DFT-PBE gives a sheet of PtPdSe2S2 (+1.6% biaxial strain in its plane) an average electron effective mass of 0.70 mₑ. DFT-r2SCAN predicts that SnHf2SiO8 (I-4m2) has an average electron effective mass of 0.58 mₑ. DFT-PBEsol gives GaIn2Sc2N5 (R3m) (uniaxial [0001] strain of +3%, laterally clamped) an average electron effective mass of 0.33 mₑ. DFT-r2SCAN predicts that Si2N2O (Cmc21) (under biaxial strain of -2.4% in the (001) plane, other dimensions fixed) has an average electron effective mass of 0.46 mₑ. DFT (LDA) predicts that GaAlCu2O4 (P-3m1) has an average electron effective mass of 0.55 mₑ. DFT (LDA) gives ordered KCl0.5Br0.5 (P4mm) an average electron effective mass of 0.34 mₑ. TPSS gives TaInBa2O6 (P4/mmm) an average electron effective mass of 0.46 mₑ. revPBE predicts that Zr2SrBaO6 (Imm2) (ε_biax = -3% in the (010) plane) has an average electron effective mass of 0.64 mₑ. DFT (LDA) gives CdGe2Cl6 (P-3m1) an average electron effective mass of 0.46 mₑ. DFT (LDA) predicts that 2H-AlP (ε_biax = -3.6% in the (11-20) plane) has an average electron effective mass of 0.32 mₑ. DFT-PBEsol predicts that GaCuS2 (P63/mmc) has an average electron effective mass of 0.29 mₑ. In the lab, GaCuS2 (I-42d) shows an electron mass of 0.13 m_e (phase-shift-difference). PBEsol+SOC gives ZnCd3S2Se2 (Cmm2) an average electron effective mass of 0.09 mₑ.